{"compound": "intermetallic TiNbMnRu", "space_group": "#99", "system": "substitutional vanadium impurity at the Mn site, 1-in-8 replacement", "method": "r²SCAN", "substitution energy [eV]": 0.30}
{"compound": "Mg2PtPd", "space_group": "Cmmm", "system": "neutral Mg vacancy, 32-atom cell, from the pure elements", "method": "r²SCAN", "formation energy [eV]": 2.53}
{"compound": "SbAlTe3", "space_group": "#11", "method": "HSE12s", "remark": "doubtful: the gap is so narrow that the bands may be inverted", "electron effective mass [m_e]": 0.21}
{"compound": "hafnium titanium nitride (Hf2TiN)", "space_group": "#71", "system": "(010) slab, 4.1 Å thick film", "method": "MS0", "density of states within about 0.2 eV of the Fermi level [states/eV per atom]": 0.531}
{"compound": "Mn2FeGaN", "space_group": "P4/mmm", "system": "V substituting for Mn, 1 in 12", "method": "PBEsol+DMFT", "largest lasting moment of a d shell in the paramagnet [μB]": 1.419, "largest instantaneous moment of a d shell [μB]": 2.375}
{"compound": "intermetallic CrRu2Zn", "space_group": "#123", "method": "PBEsol+DMFT", "largest lasting moment of a d shell in the paramagnet [μB]": 0.537, "largest instantaneous moment of a d shell [μB]": 2.031}
{"compound": "AgAsS", "space_group": "Pnma", "system": "Bi substituting for As, 1 in 8", "method": "r²SCAN", "substitution energy [eV]": 0.13}
{"compound": "ordered Ba2.5Ca0.5Mg2(101)", "space_group": "#123", "system": "4.2 Å thick film", "method": "r²SCAN", "surface energy [J/m2]": 0.52}
{"compound": "A15 AlNb3", "space_group": "#223", "system": "substitutional Fe impurity at the Nb site, 1-in-24 replacement", "method": "r²SCAN+rVV10", "density of states within about 0.4 eV of the Fermi level [states/eV per atom]": 1.120}
{"compound": "NbGeAs(100)", "space_group": "#129", "system": "10.7 Å thick film", "method": "r²SCAN+D3(BJ)", "density of states within about 0.2 eV of the Fermi level [states/eV per atom]": 0.510}
{"compound": "ordered In2.5Al0.5N2As", "space_group": "#156", "system": "substitutional Cd impurity at the In site (site 1 of 5), 1-in-15 replacement", "method": "HSE06", "remark": "doubtful: it includes the strain energy of another functional's geometry", "substitution energy [eV]": 0.05}
{"compound": "ordered W0.5Mo0.5C(100)", "space_group": "#44", "system": "4.3 Å thick film", "method": "r²SCAN", "mean distance to the nearest neighbour [Å]": 2.073, "distance between the film's outermost nuclei [Å]": 2.711, "shortest distance between two atoms [Å]": 2.031}